| compound | space group | system | theory | remark | result |
|---|---|---|---|---|---|
| hydroxylated anatase TiO2(001) surface (4.7 terminal OH/nm²) | - | C atom (in C6H19N2Si, which has no bond to the surface; bonded to 3 H and Si; C-Si 1.86 Å) of reacted SiMe2(NMe2)2 (turned into C6H19N2Si (with H from the slab, with no bond to the surface)), coverage 0.78 per nm² | PBEsol ΔSCF on r2SCAN+rVV10 geometries | not checked against measurements; the real surface's full reconstruction is left out; other products may be lower | core-level C 1s binding-energy shift (relative to C bonded to 3 H and Si in gaseous SiMe2(NMe2)2) 1.37 eV |
| amorphous HfO2 with a surface OH density of 6.7 nm⁻² | - | C atom (bonded to H and 2 N; C-N 1.33 to 1.35 Å) of intact adsorbed 1,2,4-triazole, coverage 0.84 per nm² | HSE06 ΔSCF on r2SCAN+rVV10 geometries | not checked against measurements; one small patch, and a learned potential made the glass; less sure, as electrons probably drifted into a level that the hole pulls down | core-level C 1s binding-energy shift (relative to C bonded to H and 2 N in gaseous triazole, 1.32 and 1.36 Å from its heavy neighbours) -0.79 eV |
| pristine GaAs(110) | - | C atom (in C3H9Si; bonded to 3 H and Si; one of 3 alike) of the adsorbed product of the step SiMe3(NMe2) → SiMe3* + NMe2*, coverage 0.74 per nm² | r2SCAN ΔSCF on r2SCAN+rVV10 geometries | not checked against measurements; the product may have lower forms | core-level C 1s binding-energy shift (relative to C bonded to 3 H and Si in gaseous SiMe3(NMe2)) -0.72 eV; initial-state part of the C 1s shift (relative to C bonded to 3 H and Si in gaseous SiMe3(NMe2)) 0.90 eV; final-state (screening) part of the C 1s shift (relative to C bonded to 3 H and Si in gaseous SiMe3(NMe2)) -1.62 eV |
| bare W(110) | - | C atom (in C6H15O3Si; bonded to 2 H, O and C; C-O 1.44 Å, C-C 1.51 Å; one of 2 alike) of reacted Si(OEt)4 (split into C6H15O3Si (on W) and C2H5O (on W)), coverage 0.88 per nm² | r2SCAN ΔSCF on r2SCAN+rVV10 geometries | not checked against measurements; other products may be lower | core-level C 1s binding-energy shift (relative to C bonded to 2 H, O and C in gaseous Si(OEt)4, after adding the adsorbate-free surface's work function) -0.79 eV; initial-state part of the C 1s shift (relative to C bonded to 2 H, O and C in gaseous Si(OEt)4, after adding the adsorbate-free surface's work function) 1.56 eV; final-state (screening) part of the C 1s shift (relative to C bonded to 2 H, O and C in gaseous Si(OEt)4, after adding the adsorbate-free surface's work function) -2.35 eV |
| clean Mo(110) surface | - | C atom (bonded to 3 H and C; one of 2 alike) of intact adsorbed SiMe3(NEt2), coverage 0.89 per nm² | RPBE ΔSCF on r2SCAN+rVV10 geometries | not checked against measurements; the hole is probably overscreened in this small cell; a charge-transfer final state, so the main line may lie higher | core-level C 1s binding-energy shift (relative to C bonded to 3 H and C in gaseous SiMe3(NEt2), after adding the adsorbate-free surface's work function) -0.21 eV |
| clean Ru(0001) surface | - | C atom (bonded to 2 H, and to 3 Ru of the surface) of intact adsorbed CH2, coverage 0.99 per nm² | r2SCAN ΔSCF on r2SCAN+rVV10 geometries | not checked against measurements | core-level C 1s binding-energy shift (relative to C bonded to 4 H in gaseous CH4, after adding the adsorbate-free surface's work function) -2.30 eV; initial-state part of the C 1s shift (relative to C bonded to 4 H in gaseous CH4, after adding the adsorbate-free surface's work function) 2.52 eV; final-state (screening) part of the C 1s shift (relative to C bonded to 4 H in gaseous CH4, after adding the adsorbate-free surface's work function) -4.82 eV |
| C | #227 | Ti on a lattice site, charge 0, atom: C with 3 C at 1.53 Å and 1 Ti at 2.06 Å, 2.1 Å from the defect | PBEsol ΔSCF on r2SCAN geometries | such values missed their lab check | core-level C 1s binding-energy shift (relative to the perfect crystal) -1.92 eV |
| bare Ta(110) | - | C atom (bonded to 3 H and O) of intact adsorbed MeOH, coverage 0.81 per nm² | PBEsol ΔSCF on r2SCAN+rVV10 geometries | not checked against measurements; at best metastable, as a reacted form is lower | core-level C 1s binding-energy shift (relative to C bonded to 3 H and O in gaseous MeOH, after adding the adsorbate-free surface's work function) -1.24 eV |
| clean β-Si3N4(0001) surface | - | C atom (in C5H7O2; bonded to O and 2 C, and to N of the surface; one of 2 alike) of reacted acetylacetone (enol) (split into C5H7O2 (on N and Si) and H (on N)), coverage 0.67 per nm² | HSE06 ΔSCF on r2SCAN+rVV10 geometries | not checked against measurements; the surface is metastable, as it has a lower form; other products may be lower | core-level C 1s binding-energy shift (relative to C bonded to O and 2 C in gaseous Hacac, 1.25, 1.43 and 1.50 Å from its heavy neighbours) 0.17 eV |
| CH3–Si(111) with 100% coverage of the atop sites | - | C atom (in CO2; bonded to 2 O, and to C of the surface) of reacted CO2 (turned into C2H3O2 (with CH3 from the slab, on Si)), coverage 0.87 per nm² | r2SCAN ΔSCF on r2SCAN+rVV10 geometries | not checked against measurements; other products may be lower; less sure, as electrons probably drifted into a level that the hole pulls down | core-level C 1s binding-energy shift (relative to C bonded to 2 O in gaseous CO2) -5.54 eV; final-state (screening) part of the C 1s shift (relative to C bonded to 2 O in gaseous CO2) -4.14 eV |
| SiO2(101) (α-cristobalite, single SiOH: 4.9 nm⁻²) | - | C atom (in C2H8NSi; bonded to 2 H, N and C) of the adsorbed product of the step O-SiH2(NEt2)* → O-SiH2(NHEt)* + CH2=CH2 (earlier: SiH2(NEt2)2 binds at O-H and loses NEt2 as HNEt2), coverage 0.61 per nm² | HSE06 ΔSCF on r2SCAN+rVV10 geometries | not checked against measurements; the product may have lower forms | core-level C 1s binding-energy shift (relative to C bonded to 2 H, N and C in gaseous SiH2(NEt2)2) 0.52 eV |
| pristine AlN(10-10) | - | C atom (bonded to 3 H and Si; one of 3 alike) of intact adsorbed SiMe3Cl, coverage 1.08 per nm² | HSE06 ΔSCF on r2SCAN+rVV10 geometries | not checked against measurements; at best metastable, as a reacted form is lower | core-level C 1s binding-energy shift (relative to C bonded to 3 H and Si in gaseous SiMe3Cl) -0.43 eV |
| amorphous Al2O3 with a surface OH density of 7.2 nm⁻² | - | C atom (in C2H4O; bonded to H, O and C, and to O of the surface) of reacted MeCHO (bonded to the surface, from which H2O came loose), coverage 0.90 per nm² | HSE06 ΔSCF on r2SCAN+rVV10 geometries | not checked against measurements; one small patch, and a learned potential made the glass; the surface is metastable, as it has a lower form; other products may be lower | core-level C 1s binding-energy shift (relative to C bonded to H, O and C in gaseous MeCHO) -1.36 eV |
| pristine NiAl(110) | - | C atom (bonded to H and 2 C; one of 5 alike) of intact adsorbed aniline, coverage 1.08 per nm² | r2SCAN ΔSCF on r2SCAN+rVV10 geometries | not checked against measurements | core-level C 1s binding-energy shift (relative to C bonded to H and 2 C in gaseous aniline, 1.39 and 1.39 Å from its heavy neighbours, after adding the adsorbate-free surface's work function) -0.56 eV; initial-state part of the C 1s shift (relative to C bonded to H and 2 C in gaseous aniline, 1.39 and 1.39 Å from its heavy neighbours, after adding the adsorbate-free surface's work function) 1.53 eV; final-state (screening) part of the C 1s shift (relative to C bonded to H and 2 C in gaseous aniline, 1.39 and 1.39 Å from its heavy neighbours, after adding the adsorbate-free surface's work function) -2.09 eV |
| pristine RuAl(110) | - | C atom (in C10H9Co2O4; bonded to O and Co, and to 2 Ru and Al of the surface) of reacted dicobalt hexacarbonyl tert-butylacetylene (split into C10H9Co2O4 (on Al and Ru), 2 × CO (on Ru) and H (on Ru)), coverage 1.00 per nm² | RPBE ΔSCF on r2SCAN+rVV10 geometries | not checked against measurements; other products may be lower | core-level C 1s binding-energy shift (relative to C bonded to O and Co in gaseous CCTBA, after adding the adsorbate-free surface's work function) -3.07 eV |
| bare NiSi(010), in the setting Pnma, whose b is the shortest axis | - | C atom (bonded to H and 2 O, and to Si of the surface) of intact adsorbed HCOOH, coverage 0.89 per nm² | PBEsol ΔSCF on r2SCAN+rVV10 geometries | not checked against measurements; the thin slab distorts; the surface is metastable, as it has a lower form | core-level C 1s binding-energy shift (relative to C bonded to H and 2 O in gaseous HCOOH, after adding the adsorbate-free surface's work function) -4.06 eV |
| bare amorphous InGaZnO4 | - | C atom (bonded to 3 H and C; one of 2 alike) of intact adsorbed iPrOH, coverage 0.86 per nm² | r2SCAN ΔSCF on r2SCAN+rVV10 geometries | not checked against measurements; one small patch, and a learned potential made the glass | core-level C 1s binding-energy shift (relative to C bonded to 3 H and C in gaseous iPrOH) -0.10 eV; initial-state part of the C 1s shift (relative to C bonded to 3 H and C in gaseous iPrOH) 1.03 eV; final-state (screening) part of the C 1s shift (relative to C bonded to 3 H and C in gaseous iPrOH) -1.13 eV |
| bare Rh(111) | - | C atom (in CO; bonded to O, and to 3 Rh of the surface) of reacted COS (split into CO (on Rh) and S (on Rh)), coverage 1.01 per nm² | RPBE ΔSCF on r2SCAN+rVV10 geometries | not checked against measurements; other products may be lower | core-level C 1s binding-energy shift (relative to C bonded to O and S in gaseous COS, after adding the adsorbate-free surface's work function) -4.87 eV |
| 4H-SiC | #186 | complex formed by a substitutional P impurity at the Si site and a substitutional O impurity at the C site, 4H polytype, charge +1, on the Si site with 4 C at 1.88 to 1.89 Å and the C site with 4 Si at 1.88 to 1.90 Å, atom: C with 1 P at 1.85 Å and 3 Si at 1.87 to 1.91 Å, 1.9 Å from the defect | r2SCAN ΔSCF | such values missed their lab check | core-level C 1s binding-energy shift (relative to the same site in the perfect crystal) 0.75 eV; core-level C 1s binding-energy shift (relative to the mean over C's sites in the perfect crystal) 0.72 eV; initial-state part of the C 1s shift (relative to the same site in the perfect crystal) 0.86 eV; final-state (screening) part of the C 1s shift (relative to the same site in the perfect crystal) -0.11 eV |
| bare Cu(111) | - | C atom (in C3H11AlN; bonded to 3 H and N; one of 3 alike) of reacted AlH3(NMe3) (split into C3H11AlN (on Cu) and H (on Cu)), coverage 1.14 per nm² | PBEsol ΔSCF on r2SCAN+rVV10 geometries | not checked against measurements; other products may be lower; the hole is probably overscreened in this small cell | core-level C 1s binding-energy shift (relative to C bonded to 3 H and N in gaseous AlH3(NMe3), after adding the adsorbate-free surface's work function) -0.34 eV |
| clean Ir(111) surface | - | C atom (bonded to H and 2 C, and to Ir of the surface; C-C 1.43 to 1.48 Å, C-surface Ir 2.28 Å) of intact adsorbed CpH, coverage 0.98 per nm² | RPBE ΔSCF on r2SCAN+rVV10 geometries | not checked against measurements | core-level C 1s binding-energy shift (relative to C bonded to H and 2 C in gaseous CpH, 1.35 and 1.46 Å from its heavy neighbours, after adding the adsorbate-free surface's work function) -0.73 eV |
| Si0.5Ge0.5(100)(2×1) surface with one hydrogen atom bonded to each end of every dimer | - | C atom (in C4F6; bonded to 2 F and C, and to Ge of the surface) of reacted hexafluorobutadiene (inserted into a surface Ge-Si bond), coverage 0.82 per nm² | HSE06 ΔSCF on r2SCAN+rVV10 geometries | not checked against measurements; one random arrangement of the alloy; other products may be lower | core-level C 1s binding-energy shift (relative to C bonded to 2 F and C in gaseous C4F6) -2.65 eV |
| clean bixbyite Y2O3(111) surface | - | C atom (in C2H3O2; bonded to 2 O and C) of reacted acetic acid (split into C2H3O2 (on Y) and H (on O)), coverage 0.52 per nm² | r2SCAN ΔSCF on r2SCAN+rVV10 geometries | not checked against measurements; other products may be lower; less sure, as electrons probably drifted into a level that the hole pulls down | core-level C 1s binding-energy shift (relative to C bonded to 2 O and C in gaseous AcOH) -1.68 eV; final-state (screening) part of the C 1s shift (relative to C bonded to 2 O and C in gaseous AcOH) -1.86 eV |
| pristine TiN(100) | - | C atom (in C8H10O2Ru; bonded to 3 H and C; 5.6 Å above the adsorbate-free surface's top heavy atom) of the adsorbed product of the step Ru(dmbd)(CO)3 → Ru(dmbd)(CO)2* + CO* (dmbd = 2,3-dimethylbutadiene), coverage 0.86 per nm² | r2SCAN ΔSCF on r2SCAN+rVV10 geometries | not checked against measurements; the product may have lower forms; the hole is probably overscreened in this small cell; a charge-transfer final state, so the main line may lie higher | core-level C 1s binding-energy shift (relative to C bonded to 3 H and C in gaseous Ru(dmbd)(CO)3, after adding the adsorbate-free surface's work function) -2.59 eV; final-state (screening) part of the C 1s shift (relative to C bonded to 3 H and C in gaseous Ru(dmbd)(CO)3, after adding the adsorbate-free surface's work function) -1.22 eV |